Within LAK ΔSCF on r2SCAN geometries, an O atom (neighbours Zn at 2.09 Å (which has 4 O), In at 2.16 Å (5 O), In at 2.17 Å (6 O), In at 2.22 Å (5 O); 2.58 Å from the defect) at an O vacancy holding one H (charge +1; as H on metal; the missing O was bonded to 3 In and 1 Zn; nearest metals In at 2.1 Å, In at 2.3 Å, Zn at 2.4 Å, In at 2.7 Å and Zn at 3.1 Å) in amorphous indium gallium zinc oxide with an atomic ratio of In:Ga:Zn = 4:2:3 (remark: not checked against measurements; a learned potential made the glass; without the cell's charged background, about 0.2 eV higher per unit of positive charge) is found to have an O 1s BE shift vs. mean O BE of the defect-free film of -0.17 eV.
Within r2SCAN-D4/SMD//B3LYP-D4, Si–C scission (cluster: SiF₃-CH₃, model for: low-k OSG, etchant: aq. HF₂⁻) (with 2 extra explicit water molecules and 1 M etchant, via an associative route) (remark: this method missed its lab check) is found to have a free energy of the pre-reaction complex with respect to the isolated reactants at 25 °C of 24.3 kJ/mol, a Gibbs free energy of the first transition state (Si-F bond formation and H transfer) relative to the separated reactants at 25 °C of 29.0 kJ/mol, a ΔG of the first intermediate (adduct) vs. separated reactants at 25 °C of 8.2 kJ/mol, a relative Gibbs energy of the adduct INT2 (25 °C, separated reactants as zero) of 35.5 kJ/mol, a Gibbs energy of the third transition state relative to the separated reactants (Si-C breaks and H transfer, 25 °C) of 101.7 kJ/mol and a relative Gibbs energy of the post-reaction complex (25 °C, separated reactants as zero) of -120.4 kJ/mol.
Within rev-vdW-DF2, the reaction COH* → CO* + H* on Si-terminated tetragonal MoSi2(112) is found to have an O–H distance in the transition state, breaking bond of 1.36 Å, an abs(ν_imag) at the TS, rigid slab of 1457 cm-1, a Q_ads^TS (Bader, net) of -1.49 e and a ZPE difference between transition state and initial state of -0.19 eV.
the reaction 9 Mo(s) + Al(CH3)3(g) → Mo3Al(s) + 3 Mo2C(s) + 9/2 H2(g) was studied in rev-vdW-DF2 (remark: this method missed its lab check, putting depositions too far uphill), where its electronic energy change of the reaction, ΔE equals -1.52 eV, its reaction free energy at 200 °C with each gas at 1 bar equals -3.78 eV, its reaction free energy at 300 °C with each gas at 1 bar equals -4.08 eV and its reaction free energy at 400 °C with each gas at 1 bar equals -4.39 eV.